Crystal	Symmetry	Case	Functional	Remark	DOS within ~0.2 eV of EF [states/eV per atom]	Spin polarization P close to the Fermi level [%]	Largest atomic spin magnetic moment [μB]
FeCoSb₄	P2/m, monoclinic	(110)-oriented surface, 8.4 Å thick	hybrid DFT (HSE06)	-	0.076	99.04	2.652
Cr₃Al₄	I4/mmm, tetragonal	(100)-oriented surface, 7.5 Å thick	DFT (r2SCAN)	doubtful	0.495	-12.32	3.790